- FeOsO4 (Pnc2): UppASD on a fit to orders in HSE06 Néel temperature that the spin dynamics takes 1139 K, frequency of the highest magnons at 300 K 48.5 THz
- RhF$_2$ (P2$_1$/c): UppASD on a fit to orders in HSE06 Néel temperature that the spin dynamics takes 35 K
- CuNiO2 (C2/m): UppASD on a fit to orders in HSE06 Néel temperature that the spin dynamics takes 518 K, frequency of the highest magnons at 300 K 48.9 THz, width of the highest magnons' line at 300 K 4.3 THz
- Bi3RuO7 (C2221): UppASD on a fit to orders in HSE06 Néel temperature that the spin dynamics takes 352 K, frequency of the highest magnons at 300 K 16.0 THz, width of the highest magnons' line at 300 K 3.7 THz
- SrLaFeMoO$_6$ (P2$_1$): UppASD on a fit to orders in HSE06 Néel temperature that the spin dynamics takes 578 K, frequency of the highest magnons at 300 K 20.3 THz, width of the highest magnons' line at 300 K 2.6 THz
- CsMnAs (P4/nmm): UppASD on a fit to orders in HSE06 Néel temperature that the spin dynamics takes 408 K, frequency of the highest magnons at 300 K 20.3 THz, width of the highest magnons' line at 300 K 2.5 THz
- LiMnAs (P4/nmm): UppASD on a fit to orders in HSE06 Néel temperature that the spin dynamics takes 850 K, frequency of the highest magnons at 300 K 39.0 THz, width of the highest magnons' line at 300 K 1.8 THz
- tetragonal PdF$_2$: UppASD on a fit to orders in HSE06 Néel temperature that the spin dynamics takes 424 K, frequency of the highest magnons at 300 K 15.3 THz, width of the highest magnons' line at 300 K 2.9 THz